Computed values

- CoNiZn₂ [I4/mmm]: r2SCAN meta-GGA colour CIELAB (L*) 81, colour CIELAB (a*) -1, colour CIELAB (b*) 14, colour CIELAB (C*) 14
- Mg₂ZrZn₉ [R3̄m]: r2SCAN meta-GGA colour CIELAB (L*) 82, colour CIELAB (a*) -1, colour CIELAB (b*) -2, colour CIELAB (C*) 2